Calculated properties

r2SCAN and r2SCAN+rVV10 predicts that PtTe$_2$F (space group C2/m) has a maximum polar-mode LO frequency ω$_{LO}$ of 420 cm⁻¹.

r2SCAN gives Cs2Ba2(CO3)3 (space group I213) a constant-volume specific heat (Cv, 298 K) of 0.382 J g⁻¹ K⁻¹.

r2SCAN+rVV10 gives W2Se3S (space group P-6m2) (at 600 K) a median mean free path of heat-carrying phonons of 100 nm, a median speed of heat-carrying phonons of 2.6 km s⁻¹ and a τ$_{median}$ of heat-conducting phonons of 29 ps.

PBEsol predicts that Mn$_2$Co$_3$Ge (space group P$\bar{3}$m1) has an a-axis resistivity at 300 K of 32 micro-ohm cm and an electrical resistivity along the c axis at 300 K of 29 micro-ohm cm.

r2SCAN+rVV10 predicts that BaGaAlTe$_4$ (space group P4/nbm) has a √⟨u_c²⟩ of Te at 298 K of 0.112 Å and an rms thermal displacement of Te atoms normal to the c axis at 298 K of 0.123 Å.

r2SCAN with spin–orbit coupling predicts that n-type carriers in K$_2$PdH$_4$ (space group I4/mmm) has a peak thermoelectric power factor per relaxation time at 300 K for a thermopower magnitude of 100 μV/K or more of 8.9 ×10¹⁰ W/(m K² s).

r2SCAN+U gives SrLaMnTaO$_6$ (space group Pc) an enthalpy of formation of -3.27 eV/atom.

HSE06 predicts that InGaSiF$_6$ (space group P3m1) has an ion-clamped dielectric constant of 2.75, a refractive index (RI) of 1.66, a linear birefringence of 0.035, a normal-incidence reflectivity from ε$_∞$ of 0.062 and an electronic polarizability α$_e$ of 12.2 Å³ per formula unit.

r2SCAN+rVV10 gives GaCrSe$_3$ (space group Cmc2$_1$) (at 300 kelvin) a third-order force as a percentage of the second-order force for classical thermal displacements of 17, a percentage contribution of four-phonon processes to the scattering of heat-carrying phonons of 5 and a Wigner coherence term as a percentage of total κ$_L$ of 0.00.

r2SCAN gives Zn$_2$SnGeP$_4$ (space group I$\bar{4}$) a Ge–P nearest-neighbor distance of 2.34 Å, a Zn–P nearest-neighbor distance of 2.36 Å and a Sn–P nearest-neighbor distance of 2.51 Å.

r2SCAN predicts that La$_2$Ti$_3$O$_9$ (space group P$\bar{1}$) has a maximum polar-mode LO frequency ω$_{LO}$ of 871 cm⁻¹.

HSE06 with spin–orbit coupling predicts that n-type carriers in NaSrP (space group P$\bar{6}$2m) has a peak thermoelectric power factor per relaxation time at 300 K for a thermopower magnitude of 100 μV/K or more of 2.4 ×10¹⁰ W/(m K² s) and a peak thermoelectric power factor per relaxation time at 600 K for a thermopower magnitude of 100 μV/K or more of 13 ×10¹⁰ W/(m K² s).